HSE06 hybrid DFT run on RuRhNi2Al4 (P4/mmm), cobalt substitutional on ruthenium, on 1 of 4 sublattice sites finished: density of states N(E) averaged over approximately EF ± 0.4 eV = 0.207 states/eV per atom, spin polarization near the Fermi level = 33.16 %, maximum site-projected spin moment = 1.572 μ_B
DD-RSH-CAM run on Li2TlBiCl6 (R-3), magnesium substitutional on lithium, on 1 of 6 sublattice sites (remark: doubtful) finished: computed largest gap near EF = 2.924 eV